Computed values

## Cs2MgZnF6 in R-3m
hybrid DFT (HSE06) results
calculated VBM–CBM gap: 7.69 eV

## C15H11FO in P-1
r2SCAN+rVV10 shifted to the HSE06 gap results
direct absorption edge (α = 1 μm⁻¹): 3.19 eV
calculated energy difference ΔE (absorption onset minus band gap): 0.06 eV
direct absorption edge (α = 10 μm⁻¹): 3.35 eV
direct optical absorption coefficient α at λ = 589 nm: 0.00 per μm
ideal solar cell efficiency for a 0.5 μm thick absorber with direct absorption only: 2.8 %